* non-crystalline SiO2 with 4.1 surface OH groups per square nanometer, MoCl5 adsorbed on a full inhibitor layer of butanoic acid (bound by nPrCOOH + OH* → C4H7O2* + H2O; 3.4 per nm²), less one molecule per cell,, 1.45 nm² cell, gas at 10 Pa: transition-state theory on rev-vdW-DF2//r2SCAN+rVV10 (remark: not checked against measurements; one patch of a glass that a learned potential made; the slab has a lower form; with estimated vibrations) log10 of the equilibrium fractional coverage by the intact molecule at 400 °C, ignoring reactions -6.4